When B on Ga's site next to a vacancy of Ga in wurtzite GaN in P63mc (charge -1, spin 1, about C1 symmetry, nucleus: Ga with 4 N at 1.92 to 1.96 Å, 5.26 Å from the atom with the most spin) is calculated with PBEsol on HSE06 geometries, the quadrupole coupling eQVzz/h of ⁶⁹Ga is 11.5 MHz and the net spin on the atom (in its Voronoi cell) is -0.002 electrons.